HSEsol run on orthorhombic Sr2Ca4SnGeO2 [Cmmm, #65] (remark: doubtful: the step to a band edge, which was taken from another method's bands, may not hold here) finished: calculated energy gap = 0.00 eV
GGA-PBEsol run on (11-20)-oriented rhombohedral AuCd surface [R-3m, #166], film 7.5 angstroms in thickness finished: γ_surf = 0.91 J/m2